## α-Al2O3, complex formed by Ca substituting for Al and N substituting for O, charge 0
r²SCAN results
Al Bader charge (one atom, 2.1 Å from the defect center): 2.49 e
Al Bader charge (one atom, 2.3 Å from the defect center): 2.49 e
O Bader charge (one atom, 2.4 Å from the defect center): -1.64 e
Al Bader charge (one atom, 2.4 Å from the defect center): 2.49 e
O Bader charge averaged over 2 atoms of the type with the lower signed value among 2 types 2.6 Å from the defect center: -1.65 e
net Bader charge of one oxygen atom located 2.6 Å from the center of the defect, for the higher-valued of 2 kinds of site there: -1.17 e

## AlN(10-10) surface with every topmost Al capped by one OH and every topmost N by one H, Al atom (bonded to 2 C and Cl, and to O of the surface) of intact adsorbed AlMe2Cl, coverage 1.08 per nm²
r²SCAN on r²SCAN+rVV10 geometries results
remark: the surface is metastable, as it has a lower form
Al Bader charge (ground state): 2.34 e
Bader atomic charge q(Al) in the core-hole final state, hole charge counted: 2.48 e
gain in QTAIM electron population of the adsorbate due to the core hole (exaggerates the charge transfer): 0.14

## amorphous Ta2O5 surface with OH at an areal density of 4.7 nm⁻², Al atom (in C3H8AlO2; bonded to 2 O, and to 2 O of the surface) of the adsorbed product of the step O-AlMe(OiPr)* + H2O → O-Al(OH)(OiPr)* + CH4 (earlier: AlMe2(OiPr) monomer binds at O-H and loses Me as CH4), coverage 0.79 per nm²
r²SCAN on r²SCAN+rVV10 geometries results
remark: one small patch, and a learned potential made the glass; the surface is metastable, as it has a lower form; the product may have lower forms
Al Bader charge (ground state): 2.48 e
Bader atomic charge q(Al) in the core-hole final state, hole charge counted: 2.94 e
gain in QTAIM electron population of the adsorbate due to the core hole (exaggerates the charge transfer): 0.27

## bare (110)-oriented tungsten surface, Al atom (in CH3Al; bonded to C, and to 4 W of the surface) of the adsorbed product of the step AlMe2* → AlMe* + Me* (earlier: AlMe3 monomer dissociates at its bond to Me), coverage 0.88 per nm²
r²SCAN on r²SCAN+rVV10 geometries results
remark: the product may have lower forms
Al Bader charge (ground state): 1.51 e
Bader atomic charge q(Al) in the core-hole final state, hole charge counted: 0.25 e
gain in QTAIM electron population of the adsorbate due to the core hole (exaggerates the charge transfer): 2.10

## HfZrO4 (Pc), Al on Zr's site next to Y on Zr's site, polar orthorhombic phase, Hf and Zr in alternate (001) planes, charge 0, atom: Al with 6 O at 1.84 to 2.17 Å, part of the defect
r²SCAN results
net Bader charge on Al in the ground state: 2.51 e

## CuAl2 (I4/mcm, #140), C16 structure
r²SCAN results
Al Bader charge (4 Cu, 7 Al coordination): 1.03 e
net Bader atomic charge of Cu, site with 2 Cu plus 8 Al nearest neighbors: -2.07 e

## bare (111)-oriented aluminum surface, surface Al atom (bonded to 4 Al, and to C of the adsorbate; 0.4 Å above the adsorbate-free surface's top heavy atom; one of 2 alike) beside the adsorbed product of the step Et* → CH2=CH2* + H* (earlier: Et is adsorbed alone), coverage 0.91 per nm²
r²SCAN on r²SCAN+rVV10 geometries results
remark: the product may have lower forms
Al Bader charge (ground state): 1.16 e
Bader atomic charge q(Al) in the core-hole final state, hole charge counted: -0.03 e

## wurtzite GaN (P63mc), Al on Ga's site next to Si on Ga's site, charge +1, atom: Al with 4 N at 1.88 to 1.95 Å, part of the defect
r²SCAN results
net Bader charge on Al in the ground state: 2.41 e

## Ni2Si (Pnma), Al migration by the interstitial mechanism, axes b < a < c
r²SCAN results
QTAIM (Bader) net atomic charge of Al at the saddle point: 2.18 e
Al magnetic moment at the saddle point: 0 μ_B
relaxation volume ΔV_rel at the transition state: 22.9 Å³
shortest Al-Ni interatomic distance at the saddle point: 2.16 Å
shortest Al-Si interatomic distance at the saddle point: 2.33 Å

## orthorhombic Hf0.5Zr0.5O2 capacitor with W(001) electrodes and 6.0 excess oxygen atoms per nm², added Al atom (bonded to 3 O at 1.82 to 1.88 Å and 2 W at 2.69 to 2.92 Å; 0.6 Å outside the electrode's outer plane that the polarization points towards) at Al on W's site (0.6 Å outside the electrode's outer plane that the polarization points towards) in a stack
r²SCAN results
remark: one small model of the interface; the stack has a lower, rebuilt form
Al Bader charge (ground state): 2.19 e

## rhombohedral LaAlO3 (R-3c, #167), Sb substituting for Al, charge +2, atom: Al with 6 O at 1.87 to 1.93 Å, 3.8 Å from the defect
r²SCAN results
net Bader charge on Al in the ground state: 2.52 e
shift in the QTAIM atomic charge of Al from its value in the defect-free crystal: 0.00 e

## bare anatase TiO2(101), Al atom (bonded to 2 C and Cl, and to O of the surface) of intact adsorbed AlMe2Cl, coverage 0.86 per nm²
r²SCAN on r²SCAN+rVV10 geometries results
Al Bader charge (ground state): 2.33 e
Bader atomic charge q(Al) in the core-hole final state, hole charge counted: 2.47 e
gain in QTAIM electron population of the adsorbate due to the core hole (exaggerates the charge transfer): 0.22

## low-cristobalite SiO2 (101) facet terminated by single silanols at 4.9/nm², Al atom (bonded to 3 O, and to O of the surface) of intact adsorbed Al(OEt)3, coverage 0.61 per nm²
r²SCAN on r²SCAN+rVV10 geometries results
Al Bader charge (ground state): 2.48 e
Bader atomic charge q(Al) in the core-hole final state, hole charge counted: 2.95 e
gain in QTAIM electron population of the adsorbate due to the core hole (exaggerates the charge transfer): 0.13

## sinoite (Si2N2O), complex formed by Al substituting for Si and an O-on-N antisite defect, charge 0, atom: Al with 2 O at 1.69 to 1.88 Å and 2 N at 1.80 to 1.81 Å, part of the defect
r²SCAN results
net Bader charge on Al in the ground state: 2.45 e

## TiSi2 (Cmcm), Al on Si's site, the lowest of the inequivalent sites
r²SCAN results
q_Bader(Al): 1.30 e
atomic magnetic moment of aluminum: 0 μ_B
relaxation volume ΔV_rel: 2.3 Å³
shortest Al-Si interatomic distance: 2.53 Å
shortest Al-Ti interatomic distance: 2.71 Å

## NiSi2 (Fm-3m, #225), Al diffusion via vacancies, on Si's site, paired with a vacancy of Si
r²SCAN results
QTAIM charge of Al in the ground-state configuration: 2.20 e
μ(Al) in the lowest-energy state: 0 μ_B
relaxation volume Ω_rel of the lowest-energy state: -8.7 Å³
nearest aluminum-nickel separation in the lowest-energy state: 2.39 Å
nearest aluminum-silicon separation in the lowest-energy state: 2.68 Å

## orthorhombic Hf0.5Zr0.5O2 between TiN(111) electrodes with 5.6 more O per nm², added Al atom (bonded to 4 O at 1.78 to 1.82 Å; 3.1 Å into the orthorhombic Hf0.5Zr0.5O2 from the electrode's outer plane that the polarization points away from) at Al on Zr's site (3.1 Å into the orthorhombic Hf0.5Zr0.5O2 from the electrode's outer plane that the polarization points away from) in a stack
r²SCAN results
remark: one small model of the interface; the oxide has a head-to-head domain wall
Al Bader charge (ground state): 2.57 e
screening charge (electrons gained) on the core-hole atom in bands within roughly 1 eV of EF: 0.05